Calculated properties

* MgPt<sub>2</sub>ScY (space group I-4m2, #119): SevenNet-0 (machine-learned potential) atomic volume 21.3 Å^3/atom